First-principles data

W2As3 (space group C2/m), Si substituting for As (site 2 of 3), 16.7% Si
functional: PBE
near-Fermi-level density of states (DOS, window half-width ≈ 0.4 eV): 0.420 states/eV per atom